First-principles data

With HSE06+D3, we obtain for InGeTe3 (R-3, #148) ((0001) biaxial strain, ε = -4.5%) a strain normal to the (0001) plane of 2.154 %.